Calculated properties

formula & system & method & remark & shortest bond from adsorbate N to surface Hf [Å] & largest change in Si-N bond length on adsorption [Å] & largest change in C-N bond length on adsorption [Å] & largest change in Si-H bond length on adsorption [Å] \\
\hline
SiH2(NMe2)2 adsorbed on fluorinated monoclinic HfO2(-111), with 18.3 F per nm² & molecularly adsorbed at 0.76 per nm² & r²SCAN+rVV10 & the surface is metastable, as it has a lower form; a bond of the surface opens & 2.29 & 0.156 & 0.054 & -0.029 \\